{"formula": "TlCuZnS2", "sg": "I-4m2", "xc": "r²SCAN", "calculated band gap [eV]": 1.19}
{"formula": "BaHgGeSe4", "sg": "I-4", "xc": "GGA-PBE", "calculated band gap [eV]": 0.81, "observed": "BaHgGeSe4 (orthorhombic, Ama2): band gap 2.49 eV"}
{"formula": "K2NaAuO2", "sg": "Ibam", "xc": "r²SCAN", "mass density [g/cm³]": 5.01, "crystal binding energy relative to isolated atoms [eV per atom]": 3.09}
{"formula": "Mn2Ni2IrGa5", "sg": "P4/mmm", "xc": "r²SCAN", "volume [Å³/atom]": 13.2}
{"formula": "ErScNi4", "sg": "F-43m", "xc": "GGA-PBE", "mass density [g/cm³]": 8.57, "density of states at the Fermi level [per eV per atom]": 0.60}
{"formula": "BaHoFe2O5", "sg": "P4/mmm", "xc": "GGA-PBE", "remark": "4f moments left out", "magnetization M [μ_B/atom]": 0.00}
{"formula": "LuYBi2", "sg": "R-3m", "xc": "r2SCAN+rVV10", "mass density [g/cm³]": 9.36, "energy relative to competing phases [meV atom⁻¹]": 1, "crystal binding energy relative to isolated atoms [eV per atom]": 4.54, "density of states at the Fermi level [per eV per atom]": 0.12}
{"formula": "V3GeH2", "sg": "Ama2", "xc": "r²SCAN", "magnetization M [μ_B/atom]": 0.00}